Computed values

| crystal | case | functional | remark | mean cation Bader charge in cation plane 13 [e] | mean cation Bader charge in cation plane 14 [e] | mean cation Bader charge in cation plane 15 [e] | mean cation Bader charge in cation plane 16 [e] | mean cation Bader charge in cation plane 17 [e] |
|---|---|---|---|---|---|---|---|---|
| a shorted capacitor of tetragonal (P4mm) PbZr0.5Ti0.5O3 (001) between Rh(001) electrodes | 17 cation planes thick, ending in (Zr,Ti)O2, ordered alloy, fcc Rh strained to fit the film, abrupt single-domain model, planes counted from the interface that the polarization points away from | r²SCAN+rVV10 | not checked against measurements; the electrode is strained by up to 6.0% | 2.46 | 1.40 | 2.46 | 1.38 | 2.23 |